Calculated properties

Compound & Space group & Case & Method & Calculated Kane energy parameter of the lowest vertical band-to-band transition [eV] \\
\hline
Hf2(CN2)N2 & P-3m1 & gap: HSE06, wavelength: 589, thickness: 500 & r2SCAN & 0.03 \\
Cd2Ge2AsP3 & C2 & gap: HSE06, wavelength: 589, thickness: 500 & r2SCAN & 4.42 \\